Calculations on HfNbC2 (R-3m) with BLYP yield a DOS within ~0.4 eV of EF of 0.319 states/eV per atom.
With vdW-DF-cx, we obtain for HfZrCN (Cm) (-0.8% uniaxial strain along [100]) a DOS within ~0.4 eV of EF of 0.228 states/eV per atom.
With DFT-PBE, we obtain for Zr₆CoAlSb (P-6) a DOS within ~0.4 eV of EF of 0.979 states/eV per atom.
Calculations on SnTeO₅ (Amm2) with SCAN (remark: doubtful) yield a DOS within ~0.4 eV of EF of 0.092 states/eV per atom.
Calculations on NbW₂MoS₈ (Pmm2) (under biaxial strain of +2% in the (010) plane, other dimensions fixed) with r²SCAN+rVV10 yield a DOS within ~0.4 eV of EF of 0.209 states/eV per atom.
Calculations on TiPt₄Te₆Se₄ (P3m1) with DFT-PBEsol yield a DOS within ~0.4 eV of EF of 0.381 states/eV per atom.
Calculations on CsCl-type PbSe with LDA (VWN) (remark: doubtful) yield a DOS within ~0.4 eV of EF of 0.390 states/eV per atom.
With WC, we obtain for B2 MnPd (Pm-3m) a DOS within ~0.4 eV of EF of 0.601 states/eV per atom and a largest on-site spin moment of 3.899 μB. Measurements on MnPd (CuAuI type, P4/mmm) find an ordered moment of 4.4 μB (for Mn, 298 K, neutron diffraction).
With DFT (LDA), we obtain for Mn3SnN (R-3m) (at 16 GPa) a DOS within ~0.4 eV of EF of 0.967 states/eV per atom and a largest on-site spin moment of 0.890 μB. In the lab, Mn3SnN (T1 tetragonal (c/a > 1)) at ambient pressure shows an ordered moment of 3.5 μB (for Mn, Mn(III) site, approximate, preliminary data, neutron diffraction).
With DFT-PBEsol, we obtain for MoAl₁₂ (Im-3) (-2% uniaxial strain parallel to [111]) a DOS within ~0.4 eV of EF of 0.317 states/eV per atom, a ΔE vs. the undeformed cell of 2.705 meV atom⁻¹ and a uniaxial stress (+ tensile, − compressive) of -2.600 GPa.
Calculations on PdCrO₂ (C2/m) (+3% uniaxial strain parallel to [010]) with DFT-PBE (remark: doubtful: the average over energy may be far from the value at the Fermi level itself, and can even change the other way) yield a DOS within ~0.4 eV of EF of 0.307 states/eV per atom.
Calculations on Ti₅Cr₂N₇ (C2/m) (C2/m ordered phase, 38% dissimilar pairs) with revPBE yield a DOS within ~0.4 eV of EF of 0.424 states/eV per atom, an electron spin polarization in an energy window around EF of -10.84 % and a largest on-site spin moment of 1.640 μB.
Calculations on Lu₂Zn₁₇ (R-3m) (ε_biax = +0.8% in the (0001) plane) with DFT-PBEsol yield a DOS within ~0.4 eV of EF of 0.229 states/eV per atom, a ΔE vs. the undeformed cell of 1.242 meV atom⁻¹ and an average in-plane stress (tensile positive) of 1.647 GPa.
Calculations on Nb₃CN₂ (Pmmn) with SCAN yield a DOS within ~0.4 eV of EF of 0.451 states/eV per atom.
Calculations on Hf₂Zr₃TaN₆ (P3m1) with DFT (r2SCAN) yield a DOS within ~0.4 eV of EF of 0.274 states/eV per atom.
With PBE+SOC, we obtain for ordered Sr₀.₂₅Ca₀.₇₅Si₂ (C222) (-3.6% uniaxial strain parallel to [010]) a DOS within ~0.4 eV of EF of 0.299 states/eV per atom.
With r²SCAN+rVV10, we obtain for MnFe₂Co₄Ni₅ (Pmmm) (+3.6% uniaxial strain parallel to [001]) a DOS within ~0.4 eV of EF of 0.695 states/eV per atom, an electron spin polarization in an energy window around EF of -53.83 % and a largest on-site spin moment of 3.233 μB.
With DFT (LDA), we obtain for Sn₃Si₃C₄Ge₂ (P3m1) a DOS within ~0.4 eV of EF of 0.151 states/eV per atom.
Calculations on ordered W₀.₅Mo₁.₅N (C2/m) (ε_biax = +1% in the (010) plane) with DFT (LDA) yield a DOS within ~0.4 eV of EF of 0.568 states/eV per atom, a ΔE vs. the undeformed cell of 4.258 meV atom⁻¹ and an average in-plane stress (tensile positive) of 6.002 GPa.
With DFT (r2SCAN), we obtain for WMo₅Cr₂N₈ (Cm) a DOS within ~0.4 eV of EF of 0.425 states/eV per atom.
With DFT-PBE, we obtain for WMoN2 (Cc) a DOS within ~0.4 eV of EF of 0.392 states/eV per atom.
Calculations on ZrCo6Ge4Si2 (P-6m2) with DFT-PBEsol yield a DOS within ~0.4 eV of EF of 0.703 states/eV per atom.
With DFT (r2SCAN), we obtain for Co₂Pt₅NiSi₈ (Cm) a DOS within ~0.4 eV of EF of 0.240 states/eV per atom.
With DFT-PBE, we obtain for Li₈WO₆ (R-3) (remark: doubtful) a DOS within ~0.4 eV of EF of 0.451 states/eV per atom.